Computed values

| compound | symmetry | system | theory | remark | result |
|---|---|---|---|---|---|
| 4H-SiC | - | B dopant on a C site complexed with a H interstitial, at a cubic (k) C lattice site, total spin moment 1 μB in the -1 charge state and 0 μB in the -2 charge state | DD-r²SCAN | one charge is never the lowest (negative U); the pair isn't bound at some charges; such values missed their lab check | vertical photoionization energy (electron release from charge -2) 2.07 eV; vertical emission energy if radiative (hole capture at charge -2) 1.43 eV |
| reaction Ir(MeCp)(cod)* + O* → Ir(MeCp)* + cyclo[CH(O)CH2CH2CHCHCH2CH2CH]* on Ir(111) precovered with 7.4 O per nm² | - | 1.61 nm² cell, cod: 1,5-cyclooctadiene | rev-vdW-DF2 | this method missed its lab check on clean surfaces' barriers; the clean surface's value is doubtful; DFT didn't follow the whole path; it binds differently on the clean surface; the clean surface's cell may differ in width | energy of the transition state less that on the clean surface, both relative to the gas 1.34 eV |
| rupture of the Ga-N linkage in the Ga(OH)F(H2O)-NHGa(OH)2(H2O) cluster (a model of GaN) by H2O2 with its O-O bond intact, in water | - | 3 additional explicit water molecules, 1 M etchant, pathway in which the metal first binds the incoming group | ωB97M-V/SMD//B3LYP-D4 | this method missed its lab check; the change with temperature is unreliable; the metal has fewer neighbors than in many solids, so may react far more easily than its film; the metal may hold too few waters; ωB97M-V's barriers on metals are below measured ones; forms with a further bridge, which can be much lower, were left out | Gibbs energy barrier at 80 °C (largest rise from the reactants or any minimum reached first) 75.7 kJ/mol; log10 of the Eyring rate per bond in s⁻¹ (80 °C, 1 mol/L of etchant) 1.7 |
| a free-standing (101) film of 6 cation layers cut from tetragonal (P42/nmc) ZrO2 | - | indexed on a 3.6 × 3.6 × 5.2 Å cell, bare, doped with 1 N for O and 1 F for O per 45 Å² cell, dopants in the second cation layer | one-shot HSE06 on r²SCAN+rVV10 orbitals and geometries | the same calculation in r2SCAN+rVV10 missed its lab check | segregation energy from the film's middle (negative if favorable) -0.289 eV per N |
| hexagonal GaN | - | B dopant on a Ga site complexed with a Sc dopant on a Ga site, charge +1, spin 1/2, about Cs symmetry, nucleus: N with 3 Ga at 1.94 to 1.96 Å, with the most spin | r²SCAN on HSE06 geometries | - | quadrupole coupling eQVzz/h of ¹⁴N 4.02 MHz; net spin on the atom (in its Voronoi cell) 0.785 electrons |
| amorphous In-Ga oxide (In:Ga = 1:1) | - | O atom (bonded to 2 In and 2 Ga at 1.84 to 2.57 Å), defect-free, quenched sample 8 | r²SCAN with semicore states | such values missed their lab check; a learned potential made the glass | quadrupole coupling C_Q of ¹⁷O 3.72 MHz |
| ZrC | Fm-3m, no. 225 | fully relaxed (110)[1-10] shear deformation | DFT (PBEsol) | not checked against measurements; in r2SCAN an instability sets in before the peak | engineering shear strain at the peak stress 28 % |
| hydroxylated rutile SnO2(110) with 4.7 terminal OH and 4.7 bridging OH per nm² | - | reaction OH* + NH3 → NH2* + H2O (surface group's replacement), surface supercell of 1.29 nm² | r²SCAN+rVV10 | not checked against measurements; sensitive to the slab's thickness | activation barrier (from the adsorbed state) 2.29 eV; transition-state energy (relative to the separated reactants) 1.71 eV; reverse barrier (from the adsorbed products) 1.92 eV |
| clean m-HfO2(001) | - | surface Hf atom (bonded to 5 O, and to O and F of the adsorbate; 1.2 Å below the adsorbate-free surface's top heavy atom) beside reacted hexafluoroacetylacetone (enol) (split into C5HF6O2 (on Hf and O) and H (on O)), coverage = 0.95/nm2 | HSE06 ΔSCF on r²SCAN+rVV10 geometries | its lab check passed, but had no case like this; the surface is metastable, as it has a lower form; its calibration, in a metal, may not carry over; other products may be lower; less sure for a transition metal in a compound | core-level Hf 4f7/2 binding energy (from the vacuum level of the adsorbate-free surface, calibrated to one measured line) 22.18 eV |
| amorphous In-Zn oxide (In:Zn = 5:1) | - | O atom (bonded to 3 In and 1 Zn; 3.32 Å from the defect) at an O vacancy (charge 0; the missing O was bonded to 4 In; nearest metals In at 1.9 Å, In at 1.9 Å, In at 2.3 Å, In at 2.4 Å and In at 3.8 Å) | LAK on r²SCAN geometries | such values missed their lab check; a learned potential made the glass; it may ionize in a larger cell | quadrupole coupling C_Q of ¹⁷O -2.92 MHz |
| fluorinated α-Al2O3(0001), with 15.3 F per nm² | - | reaction Al* + 3 F* + CH3SH(g) → Al vacancy + AlF2(SCH3)(g) + HF(g) at a top Al atom (originally bonded to 3 O and 3 F), 1.37 nm² cell | ωB97M-V//r²SCAN+rVV10 | r2SCAN+rVV10 missed its lab check on which materials etch | overall reaction energy per atom removed 5.40 eV |
| ordered Hf0.5Zr0.5O2 | Pc, no. 7 | Ga dopant on a Hf site complexed with an O monovacancy, O site, 2 Hf + 1 Zr neighbours at a mean 2.11 Å, net moment 0 μB at charge +1 and 1 μB at charge 0, metastable form at charge +1 | HISS | one charge is never the lowest (negative U); such values missed their lab check | vertical emission energy if radiative (electron capture at charge +1) 0.44 eV; vertical photoionization energy (electron release from charge 0) 3.35 eV |
| SiH3SiH2SiH2 adsorbed on Si-terminated MnP-type RhSi(011) (axes b < a < c) precovered with 4.4 CH2CHCH2 per nm² | - | 1.58 nm² cell | r²SCAN+rVV10//rev-vdW-DF2 | the same calculation in rev-vdW-DF2 missed its lab check on clean surfaces; a bond is so stretched that an adsorbate may be little more than its pieces; the layer rearranges into a higher form than its reference, and a lower one may exist | formation energy (against SiH4(g) and H2(g)) -1.47 eV; change in adsorption energy from the clean surface (positive if weaker) 0.56 eV |
| (111)-oriented polar orthorhombic ZrO2 (space group Pca2_1) between short-circuited (0001)-oriented ruthenium electrodes | - | 6 cation planes thick, hcp Ru strained to fit the film, abrupt single-domain model, polarization counted from cubic fluorite, with 1/2 O added and 1/2 H added for each outermost cation at its top interface, polarized away from the top interface | LDA on r²SCAN+rVV10 geometries | not checked against measurements | out-of-plane electric field in the film (negative if it opposes the polarization) -0.3 MV/cm |
| the reaction Al(CH3CH(CH2)CH3)I* → AlI* + CH3CH(CH2)CH3* on Al/Cu-terminated η2-CuAl(001) (axes b < c < a) | - | - | rev-vdW-DF2 | this method missed its lab check | activation barrier from the adsorbed reactant 0.61 eV |
| layer of N atoms adsorbed on the (0001) surface of Ti5Si3 terminated by Si and Ti | - | N coverage of 4.2 atoms/nm² | rev-vdW-DF2 | this method missed its lab check on pure metals; metastable, as a structure with one of the layer's atoms under the surface lies lower | mean adsorption energy per N atom (N taken from gaseous NH3 minus 3/2 H2, negative if exothermic) -0.90 eV |